DFT results

We ran DFT-HSE06 on trigonal ZrNbAlC [P-3m1] (remark: doubtful: it includes the strain energy of another functional's geometry) and found that its heat of formation is -0.7 eV per atom.
When Zr3SnSe6Te2 [P1] is calculated with rev-vdW-DF2, the heat of formation is -1.0 eV per atom.
We ran r2SCAN+SOC on tetragonal MgLaCu2Al [I-4m2] and found that its heat of formation is -0.2 eV per atom.
When monoclinic CsMgTlTe2 [C2/m] is calculated with DFT-r2SCAN, the heat of formation is -1.0 eV per atom.
We ran DFT-PBEsol on Ga3Al2SbN3As3 [P31m] and found that its heat of formation is 0.0 eV per atom.
When monoclinic Cu2ZrS3 [P2_1/m] is calculated with r2SCAN+D3(BJ), the heat of formation is -1.0 eV per atom.
When rhombohedral YSc2Pd4In [R-3m] is calculated with r2SCAN+D3(BJ), the heat of formation is -0.9 eV per atom.
When monoclinic CaLaO4 [Cm] is calculated with MACE-MPA-0 (machine-learned potential), the heat of formation is -2.6 eV per atom.
We ran DFT-r2SCAN on hexagonal FeCo5 [P-62m] (remark: doubtful: it includes the strain energy of another functional's geometry) and found that its heat of formation is 0.0 eV per atom.
When monoclinic lithium orthoantimonate [P2/c] is calculated with DFT-PBEsol, the heat of formation is -2.0 eV per atom.
We ran DFT (LDA) on In3B2PAs4 [Imm2] (remark: doubtful: it includes the strain energy of another functional's geometry) and found that its heat of formation is 0.1 eV per atom.
When monoclinic La2Co2PbGe3Si2 [C2] is calculated with DFT-HSE06, the heat of formation is -0.4 eV per atom.
When tetragonal Li2CaZrAs4 [P4mm] is calculated with PET-OMAD-S (machine-learned potential), the heat of formation is -0.8 eV per atom.
When rhombohedral LiLa2TaO6 [R-3] is calculated with DFT-PBEsol, the heat of formation is -3.2 eV per atom.
We ran DFT-PBEsol on monoclinic BaH4O2Br2 [C2/c] and found that its heat of formation is -1.6 eV per atom. Measurements on it find a formation enthalpy of -1.5732 eV/atom (298 K).
When triclinic ordered Cd0.6Hg0.4S0.2Te0.8 [P1] is calculated with SevenNet-l3i5+D3(BJ) (machine-learned potential), the heat of formation is -0.3 eV per atom.
We ran DFT-PBEsol on LaAg5Zn7 [C2] and found that its heat of formation is -0.1 eV per atom.
We ran DFT-HSE06 on rhombohedral ZrTi6Sn4 [R-3m] (remark: doubtful: it includes the strain energy of another functional's geometry) and found that its heat of formation is -0.4 eV per atom.
When Pt2NiCu3 [C2/m] is calculated with DFT (LDA) (remark: doubtful: it includes the strain energy of another functional's geometry), the heat of formation is -0.1 eV per atom.
We ran r2SCAN+D3(BJ) on tetragonal YBiO2I2 [P4mm] and found that its heat of formation is -2.2 eV per atom.
When orthorhombic SrAu2SiSe4 [I222] is calculated with SCAN+rVV10 (remark: doubtful: it includes the strain energy of another functional's geometry), the heat of formation is -0.8 eV per atom.
We ran SevenNet-0 (machine-learned potential) on Fe6Co4PtNi [P4mm] (remark: doubtful: it relaxed to a cell whose proportions differ from the given one's by over 8%) and found that its heat of formation is -0.1 eV per atom.
When orthorhombic La3Ni2Ge2 [Immm] is calculated with SevenNet-l3i5 (machine-learned potential), the heat of formation is -0.7 eV per atom.
We ran WC on cubic TiMnCoGe [F-43m] (remark: doubtful: it includes the strain energy of another functional's geometry) and found that its heat of formation is -0.5 eV per atom.